DFT results

We ran HSE06 on a substitutional Si impurity at the Mg site in cubic ordered Mg0.25Zn0.75Se (P-43m) (an ordered alloy) and found that its dNN(Si–Se) at q = +2 is 2.31 Å, its Si off-site displacement, q = +2 is 0.01 Å, its dNN(Si–Se) at q = 0 is 2.44 Å and its Si off-site displacement, q = 0 is 1.54 Å.
We ran DD-RSH-CAM on a substitutional Si impurity at the Mg site in tetragonal ordered Mg0.5Zn0.5Se (P-4m2) (an ordered alloy) and found that its dNN(Si–Se) at q = +2 is 2.29 Å, its Si off-site displacement, q = +2 is 0.01 Å, its dNN(Si–Se) at q = 0 is 2.39 Å and its Si off-site displacement, q = 0 is 1.55 Å.